Cu2HgSiS2TeSe in P1, #1, under biaxial strain of -3% in the (001) plane by DFT (PBEsol) → volume 21.1 Å³/atom
Al5AsSe4 in Immm, #71 by MACE-MPA-0 (machine-learned potential) → volume 19.9 Å³/atom
gupeiite (triiron silicide), -1.5% uniaxial deformation along [111] by DFT (PBEsol) → magnetic moment 1.16 μB/atom [experiment: unstrained Fe3Si (D0_3, Fm-3m): saturation moment per atom = 1.27 μB (6.5 K, bulk, prepared at 800 C)]
HfNb2AlC2 in P63/mmc, #194 by DFT (PBEsol) → volume 13.6 Å³/atom
Al5PAs3Sb in Imm2, #44, ordered, space group Imm2, 20% unlike pairs by DFT (PBEsol) → theoretical band gap 1.00 eV
Hf5Cd4Al in P4/mmm, #123, under biaxial strain of +1% in the (001) plane by vdW-DF2 → density of states within about 0.2 eV of the Fermi level 0.917 states/eV per atom
Pt6GaSn in Fm-3m, at 3 GPa by HSE06 hybrid DFT → theoretical band gap 0.00 eV
GePBr in P63mc, #186 by HSEsol → theoretical smallest direct gap 1.583 eV
Fe7Ni in Pmmm, #47, under biaxial strain of -1% in the (100) plane by PET-OMat-S (machine-learned potential) → energy relative to the unstrained cell 1.201 meV/atom, mean in-plane stress, positive in tension -1.633 GPa
C11H20As2O3 in P1, #1 by rVV10 → formation energy -0.26 eV/atom
ScAgHfSe4 in Imma by HSE06 hybrid DFT → theoretical smallest direct gap 1.121 eV
NaAgCdSeS in P3m1, +3% uniaxial strain along [1-100] by r2SCAN meta-GGA → lattice constant a 4.385 Å, lattice constant c 14.19 Å, density 5.094 g/cm³, mean distance to the nearest neighbour 2.680 Å, shortest distance from Ag to its first shell of neighbours 2.544 Å, mean transverse strain -0.974 %